Task: estimate the r2SCAN+rVV10 result for Cd$_{Lu}$ in M-fergusonite lutetium orthoniobate (substituted fraction x = 1/4).
Answer: substitution energy 9.12 eV